ordered RaTe₀.₂₅Se₀.₇₅ (space group No. 47); r2SCAN+rVV10 shifted to the HSE06 gap; optical absorption edge at 1 μm⁻¹ (direct transitions only): 2.91 eV; calculated blueshift of the absorption onset from the bandgap: 0.12 eV; optical absorption edge at 10 μm⁻¹ (direct transitions only): 3.31 eV; absorption coefficient at 589 nm from direct transitions: 0.00 per μm; ideal solar conversion efficiency of a 0.5 micron thick PV cell without phonon-assisted absorption: 5.8 %